{"compound": "GaMg6Ge2", "space_group": "P-62m, #189", "system": "(11-21) slab", "method": "r2SCAN+rVV10", "E_surf [J/m^2]": 0.90}
{"compound": "Mn3NiNd4O12", "space_group": "P-1, #2", "method": "r2SCAN+U", "K0 [GPa]": 169}
{"compound": "AlIn2N3", "space_group": "Cmc2_1, #36", "method": "r2SCAN+rVV10", "computed E_gap [eV]": 0.89}
{"compound": "W3Ti", "space_group": "Immm, #71", "method": "r2SCAN, intrinsic part, bands filled at 300 K", "unconventional spin Hall conductivity (r²SCAN, spin polarisation along the spin flow) [ħ/e S/cm]": 177, "spin Hall conductivity (r2SCAN) [ħ/e S/cm]": -265}
{"compound": "ZnO", "space_group": "F-43m", "expt.": "band gap 3.27 eV (zinc blende)", "method": "HSE", "computed Eg (direct) [eV]": 2.40}
{"compound": "AgZn2AlS4", "space_group": "I-42m", "method": "r2SCAN+rVV10", "net magnetization [μB/atom]": 0.00}
{"compound": "MgZnO2", "space_group": "P3m1", "system": "temperature: 300", "method": "Boltzmann equation in PBEsol", "PBEsol-BTE ⟨κ_lat⟩ at 300 K [W/(m·K)]": 41.89, "lowest directional κL at 300 K from the PBEsol phonon Boltzmann transport equation [W/(m·K)]": 32.31, "lattice thermal conductivity anisotropy κ_max/κ_min at 300 K (PBEsol, BTE)": 1.44, "mean relative phonon linewidth at 300 K (BTE, PBEsol) [%]": 0.90, "κC/(κP + κC) at T = 300 K (PBEsol phonon BTE) [%]": 0.00}
{"compound": "rock-salt ScAs", "space_group": "Fm-3m", "method": "GGA-PBEsol", "net magnetization [μB/atom]": 0.00}
{"compound": "SnMnLi2Se4", "space_group": "Pc, #7", "method": "r²SCAN", "maximum atomic magnetic moment μ_max [Bohr magnetons]": 4.29, "magnetisation μ0M [T]": 0.00, "E(lowest non-FM order) − E(FM) [meV per magnetic atom]": -7}
{"compound": "cubic spinel Ge3N4", "method": "r²SCAN", "net magnetization [μB/atom]": 0.00}
{"compound": "CaRhIn", "space_group": "Pnma", "method": "r²SCAN", "electron–phonon coupling constant times mean square phonon energy (r2SCAN, including any spin–orbit correction) [meV²]": 59, "α²F-weighted log-average phonon energy from r2SCAN, including any correction for SOC [meV]": 10.7}
{"compound": "Mg3NiRh2", "space_group": "Cmmm", "system": "(110) surface, no spin", "method": "GGA-PBEsol", "E_surf [J/m^2]": 1.78}
{"compound": "Sc2Hf3N4", "space_group": "C2/m", "method": "r²SCAN", "formation energy [eV atom⁻¹]": -1.83}
{"compound": "TmFe5B2", "space_group": "Immm", "method": "r²SCAN", "width of the photon-energy range with indefinite permittivity [eV]": 0.00, "CIELAB chroma": 1, "L*": 79.7, "a* (+ red, − green)": 0.00, "CIELAB yellow-blue coordinate b*": 0.0, "plasma energy (minimum over polarisation directions) [eV]": 3.89}
{"compound": "Fe2CoGa", "space_group": "F-43m", "method": "r2SCAN+DMFT at 600 K with a fixed double counting", "change in resistivity ρ on lowering the assumed scattering rate from Γ to Γ/10 [%]": 0.00, "DMFT-calculated S²/ρ in the PM phase at 600 K [μW/(cm K²)]": 0.7, "κe(600 K) from paramagnetic DMFT [W/(m·K)]": 7.7}
{"compound": "Ca5B3N6", "space_group": "Im-3m, #229", "method": "r²SCAN", "computed E_gap [eV]": 0.00}
{"compound": "Hf3BN2", "space_group": "Cmcm, #63", "method": "r²SCAN", "shear elastic modulus [GPa]": 162, "Young's modulus [GPa]": 399}
{"compound": "Cd2Mg2TeS3", "space_group": "C2, #5", "method": "HSEsol", "formation energy [eV atom⁻¹]": -1.04}
{"compound": "SnGa4Sb2Te", "space_group": "I-4, #82", "method": "TASK", "computed E_gap [eV]": 0.66}
{"compound": "Ir3PrB2", "space_group": "P6/mmm, #191", "method": "PBEsol with Hubbard-I f levels", "computed energy gap within Hubbard-I (either gapless or with a 4f level as a gap edge) [eV]": 0.00}
{"compound": "Ga9Ir3Tm2", "space_group": "Cmcm, #63", "method": "r2SCAN, for the best-conducting or the mean polarisation", "remark": "above a zero of ε1 at 1.28 eV that is too damped to count", "ħω_p of the lowest plasmon (most conductive polarisation or polarisation average) [eV]": 16.35}
{"compound": "Ta4Ra5O15", "space_group": "P-3m1, #164", "method": "a fit to the RPA's screening (on r2SCAN's bands)", "inverse screening length [Å⁻¹]": 1.42}
{"compound": "PbBaTeO6", "space_group": "P312, #149", "method": "HSE", "computed E_gap [eV]": 3.37}
{"compound": "scheelite WCaO4", "system": "temperature: 300, mass of: W, mass: 96.0", "method": "Boltzmann equation in r2SCAN, with W's mass set to 96", "wave-like tunneling fraction of the lattice thermal conductivity at 300 K from the Boltzmann transport equation in r2SCAN with the mass of one element altered [%]": 12.71, "four-phonon scattering fraction for heat-carrying modes at 300 K from the Boltzmann transport equation with r2SCAN and an altered atomic mass for one element [%]": 5.9, "mean free path above which phonons carry half of the heat at 300 K (Boltzmann transport equation, r²SCAN, altered mass for one element) [nm]": 9.0, "a-axis lattice thermal conductivity κ_lat at 300 K with mass substitution on one element (r2SCAN, phonon BTE) [W/(m·K)]": 3.24, "b-axis lattice thermal conductivity at 300 K (BTE, r2SCAN) with the atomic mass of one element changed [W/(m·K)]": 3.24, "c-axis lattice thermal conductivity at 300 K from the Boltzmann transport equation in r2SCAN with the atomic mass of one element altered [W/(m·K)]": 3.00}
{"compound": "Mn3O2F4", "space_group": "P4_2/mnm, #136", "method": "Boltzmann equation in r2SCAN+U", "remark": "without scattering by spins", "r2SCAN+U anisotropy ratio (max/min) of the lattice thermal conductivity at 300 K": 1.73, "lattice thermal conductivity along the least conductive direction at 300 K (r2SCAN+U) [W/(m·K)]": 6.55, "Tr(κph)/3 at 300 K from the phonon Boltzmann equation at the r2SCAN+U level [W/(m·K)]": 8.15}
{"compound": "BaCdAsF", "space_group": "P4/nmm", "system": "(201) surface", "method": "r2SCAN+rVV10", "E_surf [J/m^2]": 0.82}
{"compound": "SrThN2", "space_group": "R-3m", "method": "Meep, on r2SCAN with the gap of HSE06", "wire-grid polarizer extinction ratio at 193 nm [dB]": 37.4, "optical transmission through the wire-grid polarizer (WGP) at 193 nm [%]": 25}
{"compound": "Fe3B2", "space_group": "Cmmm", "method": "r²SCAN", "formation energy [eV atom⁻¹]": -0.23}
{"compound": "SnCdRb2Te4", "space_group": "I-42m, #121", "method": "r²SCAN", "density [g/cc]": 5.07, "energy relative to the most stable decomposition products [meV/atom]": -26, "E_coh per atom [eV atom⁻¹]": 2.67}
{"compound": "Zr5Se4", "space_group": "I4/m, #87", "method": "r²SCAN", "K0 [GPa]": 84}
{"compound": "InMnBiO5", "space_group": "Pbam, #55", "method": "r2SCAN+U", "maximum atomic magnetic moment μ_max [Bohr magnetons]": 2.62, "magnetisation μ0M [T]": 0.00, "E(lowest non-FM order) − E(FM) [meV per magnetic atom]": -3}
{"compound": "CuNi2Co2", "space_group": "P-3m1, #164", "method": "r²SCAN", "remark": "the magnetic order is undecided", "maximum atomic magnetic moment μ_max [Bohr magnetons]": 1.93, "magnetisation μ0M [T]": 0.00, "absolute spin polarisation at the Fermi level [%]": 0.00, "E(lowest non-FM order) − E(FM) [meV per magnetic atom]": 0.0}